DFT results

scalar-relativistic r²SCAN gives an isolated pair of neutral P and La atoms (lowest electronic state found, positive if the La end is positive) a dipole moment (1.2 Å apart) of 3.04 D, a dipole moment (1.3 Å apart) of 2.10 D, a dipole moment (1.4 Å apart) of 2.93 D, a dipole moment (1.5 Å apart) of 3.13 D, a dipole moment (1.6 Å apart) of 2.55 D and a dipole moment (1.8 Å apart) of 3.92 D.

PBE0-D3(BJ) predicts that gaseous SnCl3(OiPr) has a dipole moment of 2.24 D, a HOMO energy of -8.56 eV, a computed HOMO-LUMO gap of 5.91 eV, a zero-point energy of 266.9 kJ/mol, a standard entropy at 298 K of 467 J/(mol K) and a harmonic wavenumber of the strongest infrared band of 1142 cm-1.

PBE0-D3(BJ) predicts that gaseous [AlH2(SH)]2 has a dipole moment of 1.84 D, a HOMO energy of -8.32 eV, a computed HOMO-LUMO gap of 7.38 eV, a zero-point energy of 128.9 kJ/mol, a standard entropy at 298 K of 354 J/(mol K) and a harmonic wavenumber of the strongest infrared band of 708 cm-1.

PBE0-D3(BJ) predicts that gaseous Ru(EtCp)Et(CO)2 has a dipole moment of 3.51 D, a HOMO energy of -6.47 eV, a computed HOMO-LUMO gap of 5.83 eV, a zero-point energy of 589.0 kJ/mol, a standard entropy at 298 K of 516 J/(mol K) and a harmonic wavenumber of the strongest infrared band of 2058 cm-1.